We ran scalar-relativistic r2SCAN on an isolated neutral Al–Hf atom pair (lowest electronic state found, the interaction energy over the bare nuclei's repulsion) (remark: not checked against measurements) and found that its screening function (0.6 Å apart) is 0.0326, its screening function (0.7 Å apart) is 0.0222 and its screening function (0.8 Å apart) is 0.0158. When tetragonal (P42/nmc) ZrO2:Gd,F with Gd at a cation-site fraction of 12.5% and F at an anion-site fraction of 6.25% (stress-free, one quasi-random Zr28Gd4O60F4 cell) is calculated with r2SCAN+rVV10, the density is 6.334 g/cm³ and the effective polar phonon frequency is 221 cm-1. When Sn_{Te} in Cd1 Te1 (in the growth that favours it most, with chemical potentials relative to the elements of 0 eV for Sn and -1.03 eV for Te) is calculated with r2SCAN+rVV10 with HSE06 band edges (remark: not checked against measurements), the formation energy with Fermi level at valence band top (charge +3) is 1.41 eV, the formation energy with Fermi level at valence band top (charge +2) is 1.01 eV, the formation energy with Fermi level at valence band top (charge +1) is 1.56 eV, the formation energy with Fermi level at valence band top (charge 0) is 1.97 eV, the formation energy with Fermi level at valence band top (charge -2) is 4.38 eV and the formation energy with Fermi level in mid gap is 1.97 eV. When wurtzite GaN:Be (18.8% of cation sites) with compensating N vacancies (6.25% of N sites) (stress-free, one quasi-random Ga39Be9N45 cell) is calculated with r2SCAN meta-GGA (remark: not checked against measurements), the longitudinal sound speed along c at open circuit is 8.06 km/s. We ran DFT (PBEsol) on Zr_{Rh} in Rh (remark: this method missed its lab check) and found that its relaxation volume is 5.9 Å³, its slope of the formation energy with tensile biaxial strain in the (111) plane is -162 meV/% and its slope of the formation energy with tensile strain under uniaxial stress along [100] is -43 meV/%. When HF* → F* + H* on Al/Ir-terminated IrAl(110) is calculated with harmonic transition-state theory on optB88-vdW//rev-vdW-DF2 (remark: the same calculation in rev-vdW-DF2 missed its lab check on barriers), the log10 of the forward rate constant in s⁻¹ (200 °C) is 12.7, the log10 of the forward rate constant in s⁻¹ (300 °C) is 12.6, the log10 of the forward rate constant in s⁻¹ (400 °C) is 12.5, the log10 of the backward rate constant in s⁻¹ (300 °C, per site at unit coverages) is 2.5 and the log10 of the reaction probability per collision from the gas (300 °C) is -0.1. We ran transition-state theory on r2SCAN+rVV10 on the reaction Mo(CO)6 → Mo(CO)5* + CO* at a full inhibitor layer of trimethoxy(propyl)silane (bound by Si(nPr)(OMe)3 → SiC5H13O2* + CH2O* + ½ H2; 2.0 per nm²) on clean Mo(110) surface (1.54 nm² cell, gas at 10 Pa) (remark: not checked against measurements; from a constrained structure, not a true saddle; other bonds change too; the inhibitors move aside, over an unknown barrier; the top may be a constrained point on the way into the layer; with estimated vibrations) and found that its Arrhenius activation energy of the reaction from the adsorbed state (250 °C) is 0.88 eV, its log10 of the prefactor of the reaction from the adsorbed state in s⁻¹ (250 °C) is 12.1, its log10 of the rate constant of the reaction from the adsorbed state in s⁻¹ (250 °C) is 3.5, its log10 of the reverse rate constant in s⁻¹ (250 °C) is -17.4 and its log10 of the reaction probability per collision (250 °C) is -8.6. When the gas-phase dissociative ionization e⁻ + Ru(PhEt)(dmbd) → Ru(PhEt)⁺ + dmbd + 2 e⁻ (PhEt: ethylbenzene, dmbd: 2,3-dimethylbutadiene) is calculated with r2SCAN-D4//ωB97X-D3(BJ) (remark: not checked against measurements), the thermochemical threshold energy at 0 K is 9.90 eV.